Simulation summary

With DFT (PBEsol), we obtain for the (1 1 0) facet of intermetallic ReRuAl in P4mm, No. 99 a surface energy of 2.76 J/m2.

Calculations on scandium selenide (ScSe) in P-6m2, No. 187 with DFT (r2SCAN) yield an energy of formation of -1.77 eV/atom.

Calculations on lanthanum scandium oxide (La9Sc7O24) in P-1, No. 2 with hybrid DFT (HSE06) yield a theoretical band gap of 5.62 eV.

With r²SCAN+DMFT at 600 K, paramagnetic, with an assumed rate for phonons, we obtain for KV4O8 in I4/m (double counting: following, bands: r2scan, kelvin: 600) a resistivity at 600 K by DMFT of 724 μΩ cm.

With hybrid DFT (HSE06), we obtain for Ag6Sn7Ge3P12 in R3 a theoretical least direct gap of 0.78 eV.

With DFT (r2SCAN), we obtain for Fe5SiB2 in I4/mcm, No. 140 a density of 6.92 g/cm³, an energy above competing phases of -3 meV/atom, a cohesive energy of 5.31 eV/atom and a states at Fermi level of 0.52 per eV per atom.

Calculations on CuPt-type In0.5Ga0.5P with AMSET without the carriers' screening of phonons (r²SCAN's bands fitted to HSE06's, with spin-orbit coupling) yield a share of polar phonons in the pure crystal's scattering of electrons at 300 K of 92 %, a ratio of the best axis's peak power factor with electrons at 300 K by AMSET to the worst axis's at that doping of 1.8, a peak power factor with electrons at 300 K by AMSET along the best axis of 7.7 μW/(cm K²), a conductivity with 10¹⁹ electrons per cm³ at 300 K by AMSET of 761 S/cm and a mobility with 10¹⁹ electrons per cm³ at 300 K by AMSET of 475 cm²/(V s).

Calculations on lithium lanthanum gallium sulfide (Li2LaGaS4) in I-42m, No. 121 with hybrid DFT (HSE06) yield a theoretical band gap of 3.14 eV.

Calculations on HfSbTe in Immm, No. 71 with DFT (r2SCAN) yield a volume of 25.4 Å³/atom.

With DFT (r2SCAN), we obtain for AlB2N3 in Imm2, No. 44 (temperature: 300) a lattice thermal conductivity in its best direction at 300 K by the Boltzmann equation in r2SCAN of 165.47 W/(m K), a mean lattice thermal conductivity with one isotope of each element at 300 K by the Boltzmann equation in r2SCAN of 151.95 W/(m K), a share of the heat-carrying phonons' scattering that is by four-phonon collisions at 300 K by the Boltzmann equation in r2SCAN of 1.2 %, a free path beyond which half of the heat is carried at 300 K by the Boltzmann equation in r2SCAN of 129.7 nm, a lattice thermal conductivity along a at 300 K by the Boltzmann equation in r2SCAN of 165.47 W/(m K) and a lattice thermal conductivity along b at 300 K by the Boltzmann equation in r2SCAN of 129.80 W/(m K).

Calculations on calcium manganese phosphide (Ca3Mn2P4) in C2/m, No. 12 with DFT (r2SCAN) yield a bulk modulus of 62 GPa.

Calculations on intermetallic RuBe3 in Pnma, No. 62 with r²SCAN with the gap of HSE06, with independent particles yield a film's extinction coefficient k at 193 nm of 2.28, a film's refractive index n at 193 nm of 1.90 and a thickness for an optical density of 3 at 193 nm of 46 nm.